Calculated properties

- amorphous Si₃N₄ with surface concentrations [F] = 4.3 nm⁻² and [NH] = 4.3 nm⁻², etch step (*N)2SiF2 + HCl(g) → (*N)SiClF2 + *NH (HCl breaking the Si-N back bond; once the site has reacted with 1 HF), Si site, starting coordination 2 F (1.58, 1.58 Å) + 2 N (1.72, 1.74 Å), rupture of the 1.72 Å bond, lateral cell area 1.16 nm²: HSE06-D3(BJ)//r2SCAN+rVV10 (remark: its edge-sharing tetrahedra may be unusually reactive; one patch of a glass that a learned potential made; one site of one small amorphous model; the surface is metastable, as it has a lower form) calculated band gap of the thin slab with adsorbed products, including surface states 5.05 eV
- pristine (101) facet of anatase TiO₂, etch step CH2F2(g) → CH2F (on 1 O and 1 Ti) + F (on 1 Ti) (CH2F2 breaking its C-F bond), 1.16 nm² slab model: HSE06-D3(BJ)//r2SCAN+rVV10 calculated electronic band gap of the thin slab prior to the step, with surface states included 4.04 eV, highest occupied level of the slab relative to the vacuum level before reaction -8.58 eV, position of the slab's lowest empty level prior to reaction, with the vacuum level set to zero -4.54 eV, calculated thin-slab band gap including surface states at the transition state 4.02 eV, calculated band gap of the thin slab with adsorbed products, including surface states 4.03 eV
- Si(100)-(2×1) saturated with coadsorbed NH₂ and H (one of each per dimer, NH₂ in a same-side arrangement along the row), etch step (*Si)2(*SiH)Si(NH2) + HF(g) + H2O(g) → (*Si)2(*SiH)SiF + H2O(g) + NH3(g) (HF replacing NH2, with H2O as the proton's relay), 1.18 nm² slab model: HSE06-D3(BJ)//r2SCAN+rVV10 (remark: its k-points omit Γ, so the gap may be too wide) calculated electronic band gap of the thin slab prior to the step, with surface states included 1.96 eV, highest occupied level of the slab relative to the vacuum level before reaction -4.84 eV, position of the slab's lowest empty level prior to reaction, with the vacuum level set to zero -2.87 eV, calculated gap between the highest occupied and lowest unoccupied levels of the thin slab, surface states included, after the step and loss of any gaseous product 1.99 eV, slab HOMO energy vs. vacuum after reaction, with any gas-phase product removed -5.05 eV, lowest unoccupied eigenvalue of the reacted slab, referenced to the vacuum level, with no gas-phase products present -3.07 eV
- Si0.5Ge0.5(100), with OH on each dimer's Si and H on its Ge, on alternate sides of the row, etch step (*Ge)(*GeH)(*Si)Si(OH) + HF(g) → (*Ge)(*GeH)(*Si)SiF + H2O(g) (HF replacing OH), at the Si that starts bonded to O at 1.66, Si at 2.36, Ge at 2.40 and Ge at 2.47 Å, whose 1.66 Å bond breaks, 1.22 nm² cell: HSE06-D3(BJ)//r2SCAN+rVV10 (remark: its k-points omit Γ, so the gap may be too wide; one random arrangement of the alloy) calculated electronic band gap of the thin slab prior to the step, with surface states included 1.89 eV, highest occupied level of the slab relative to the vacuum level before reaction -4.99 eV, position of the slab's lowest empty level prior to reaction, with the vacuum level set to zero -3.10 eV, calculated thin-slab band gap including surface states at the transition state 1.86 eV, calculated gap between the highest occupied and lowest unoccupied levels of the thin slab, surface states included, after the step and loss of any gaseous product 1.89 eV, slab HOMO energy vs. vacuum after reaction, with any gas-phase product removed -5.17 eV
- α-cristobalite SiO2(101) with 4.9 single silanols per nm², etch step (*O)3Si(NH2) + HF(g) + H2O(g) → (*O)2SiF(NH2) + *OH + H2O(g) (HF breaking the Si-O back bond, with H2O as the proton's relay), 1.63 nm² cell: HSE06-D3(BJ)//r2SCAN+rVV10 calculated electronic band gap of the thin slab prior to the step, with surface states included 6.97 eV, highest occupied level of the slab relative to the vacuum level before reaction -8.25 eV, position of the slab's lowest empty level prior to reaction, with the vacuum level set to zero -1.28 eV, calculated gap between the highest occupied and lowest unoccupied levels of the thin slab, surface states included, after the step and loss of any gaseous product 7.21 eV, slab HOMO energy vs. vacuum after reaction, with any gas-phase product removed -8.44 eV, lowest unoccupied eigenvalue of the reacted slab, referenced to the vacuum level, with no gas-phase products present -1.24 eV
- surface-fluorinated bixbyite-type In₂O₃(111) with 3.4 F atoms/nm² in bridging positions, etch step HCl(g) → Cl (on 3 In) + H (on 1 O) (HCl splitting its H-Cl bond, starting over In and O), 1.78 nm² slab model: HSE06-D3(BJ)//r2SCAN+rVV10 calculated electronic band gap of the thin slab prior to the step, with surface states included 2.70 eV, highest occupied level of the slab relative to the vacuum level before reaction -7.98 eV, position of the slab's lowest empty level prior to reaction, with the vacuum level set to zero -5.27 eV, calculated band gap of the thin slab with adsorbed products, including surface states 2.70 eV
- H-covered Si(001)-2×1, strained by +1.5% in its plane, neutral Sn atom on Si's site, 2.44 nm² cell: HSE06-D3(BJ)//r2SCAN+rVV10 (remark: its k-points omit Γ, so the gap may be too wide) calculated gap of the thin slab with its surface states (with Sn in the sixth atomic layer) 1.69 eV, highest occupied level of the slab (with Sn in the sixth atomic layer, relative to vacuum) -5.23 eV, lowest unoccupied level of the slab (with Sn in the sixth atomic layer, relative to vacuum) -3.53 eV, calculated gap of the thin slab with its surface states (with Sn in the ninth atomic layer) 1.69 eV, highest occupied level of the slab (with Sn in the ninth atomic layer, relative to vacuum) -5.22 eV, lowest unoccupied level of the slab (with Sn in the ninth atomic layer, relative to vacuum) -3.53 eV
- bare monoclinic ZrO2(001), etch step HBr(g) → Br (on 2 Zr) + H (on 1 O) (HBr splitting its H-Br bond, starting over Zr and O), 1.07 nm² cell: HSE06-D3(BJ)//r2SCAN+rVV10 (remark: the surface is metastable, as it has a lower form) calculated electronic band gap of the thin slab prior to the step, with surface states included 5.05 eV, highest occupied level of the slab relative to the vacuum level before reaction -8.05 eV, position of the slab's lowest empty level prior to reaction, with the vacuum level set to zero -3.00 eV, calculated band gap of the thin slab with adsorbed products, including surface states 4.65 eV
- GaN(10-10) with each surface Ga terminated by one F and each surface N by one H, etch step *NH + HCl(g) → Cl (on 1 Ga) + *NH-H (HCl splitting its H-Cl bond), 0.99 nm² slab model: HSE06-D3(BJ)//r2SCAN+rVV10 calculated electronic band gap of the thin slab prior to the step, with surface states included 3.85 eV, highest occupied level of the slab relative to the vacuum level before reaction -8.71 eV, position of the slab's lowest empty level prior to reaction, with the vacuum level set to zero -4.86 eV, calculated thin-slab band gap including surface states at the transition state 3.86 eV, calculated band gap of the thin slab with adsorbed products, including surface states 3.86 eV
- Ge(100)-(2×1), with one H on each dimer atom, etch step (*Ge)GeF3 + HCl(g) → *GeH + GeClF3(g) (HCl breaking the last Ge-Ge back bond; once the site has reacted with 2 HF), 1.28 nm² cell: HSE06-D3(BJ)//r2SCAN+rVV10 (remark: its k-points omit Γ, so the gap may be too wide; may include the relief of strain in an etched pit; other bonds change too) calculated gap between the highest occupied and lowest unoccupied levels of the thin slab, surface states included, after the step and loss of any gaseous product 1.72 eV, slab HOMO energy vs. vacuum after reaction, with any gas-phase product removed -4.98 eV, lowest unoccupied eigenvalue of the reacted slab, referenced to the vacuum level, with no gas-phase products present -3.26 eV
- bare AlN(10-10) slab, etch step CH3Cl(g) → CH3 (on 1 Al and 1 N) + Cl (on 1 Al) (CH3Cl breaking its C-Cl bond), 0.93 nm² slab model: HSE06-D3(BJ)//r2SCAN+rVV10 calculated electronic band gap of the thin slab prior to the step, with surface states included 3.89 eV, highest occupied level of the slab relative to the vacuum level before reaction -6.34 eV, position of the slab's lowest empty level prior to reaction, with the vacuum level set to zero -2.45 eV, calculated thin-slab band gap including surface states at the transition state 3.54 eV, calculated band gap of the thin slab with adsorbed products, including surface states 3.53 eV
- bare MgO(100) slab, etch step PF3(g) → F (on 2 Mg) + PF2 (on 2 Mg and 1 O) (PF3 breaking its P-F bond), 1.41 nm² slab model: r2SCAN+rVV10 (remark: the product is barely a minimum) calculated band gap of the thin slab with adsorbed products, including surface states 3.89 eV
- (001)-oriented silicon strained −3.0% in plane, with its 2×1 surface capped by hydrogen, neutral Sb atom on Si's site, lateral cell size 2.22 nm²: HSE06-D3(BJ)//r2SCAN+rVV10 (remark: a state is metallic, and so sensitive to the k-mesh; its electronic state is in doubt; its k-points omit Γ, so the gap may be too wide) calculated gap of the thin slab with its surface states (with Sb in the top atomic layer) 0.05 eV, calculated gap of the thin slab with its surface states (with Sb in the second atomic layer) 0.06 eV, calculated gap of the thin slab with its surface states (with Sb in the third atomic layer (between the dimer rows)) 0.05 eV, calculated gap of the thin slab with its surface states (with Sb in the third atomic layer (under a dimer row)) 0.05 eV, calculated gap of the thin slab with its surface states (with Sb in the fourth atomic layer (between the dimer rows)) 0.05 eV, calculated gap of the thin slab with its surface states (with Sb in the fourth atomic layer (under a dimer row)) 0.05 eV
- amorphous Si2N2O with 1.7 NH2, 3.4 OH and 3.4 NH per nm², etch step (*NH)2(*O)SiF + H2O(g) → (*NH)(*O)SiF(OH) + *NH2 (H2O breaking the Si-N back bond), at the Si that starts bonded to F at 1.59, O at 1.64, N at 1.69 and N at 1.71 Å, whose 1.71 Å bond breaks, 1.18 nm² cell: r2SCAN+rVV10 (remark: one patch of a glass that a learned potential made; one site of one small amorphous model; the surface is metastable, as it has a lower form) calculated electronic band gap of the thin slab prior to the step, with surface states included 4.44 eV, calculated thin-slab band gap including surface states at the transition state 4.43 eV
- hydroxylated monoclinic HfO2(001), with 7.6 bridging OH per nm², reaction O-H* + InMe3 → O-InMe2* + CH4 (first ligand exchange), lateral cell size 1.06 nm²: HSE06-D3(BJ)//r2SCAN+rVV10 calculated thin-slab band gap with surface states for the starting surface 5.93 eV, highest occupied level of the slab relative to the vacuum level before the reaction -7.85 eV, slab ε_LUMO referenced to the vacuum level (before reaction) -1.92 eV, calculated band gap of the thin slab at the transition state (surface states included) 4.72 eV, calculated electronic gap of the thin slab model with its surface states following the reaction and release of any volatile product 4.78 eV, slab HOMO energy vs. vacuum after reaction (any gas-phase product removed) -6.62 eV
- H-covered 4H-SiC(0001) with one adatom bound to each topmost Si, etch step (*C)SiH3 + H(g) → *CH + SiH3(g) (H• breaking the last Si-C back bond, from the C side; once the site has reacted with 2 H2), 0.98 nm² slab model: HSE06-D3(BJ)//r2SCAN+rVV10 (remark: on the hexagonally stacked one of this polytype's two terraces) calculated electronic band gap of the thin slab prior to the step, with surface states included 3.41 eV, highest occupied level of the slab relative to the vacuum level before reaction -6.41 eV, position of the slab's lowest empty level prior to reaction, with the vacuum level set to zero -2.99 eV